| Compound | System | Method | Remark | ²⁹Si isotropic hf coupling (Axx + Ayy + Azz)/3 [MHz] | Axial component b of the ²⁹Si hyperfine tensor (A∥ = a + 2b) [MHz] |
|---|---|---|---|---|---|
| 4H-silicon carbide | pair made of P at the Si position and vanadium at the Si position, 4H polytype, charge +1, spin 1/2, on the quasi-cubic site of Si and the quasi-cubic site of Si, about C1 symmetry, nucleus: Si with 4 C at 1.87 to 1.89 Å, 3.1 Å from the atom with the most spin | DD-PBE0 on HSE06 geometries | the isotropic part lacks core polarization | -27.4 | -2.06 |
| c-silicon | Au_Si-Se_Si, charge +2, spin 1/2, about Cs symmetry, nucleus: Si with 3 Si at 2.32 to 2.38 Å and 1 Au at 2.43 Å, 4.04 Å from the atom with the most spin, mean of 2 alike | HSE06 hybrid DFT | the isotropic part lacks core polarization | -17.3 | -9.33 |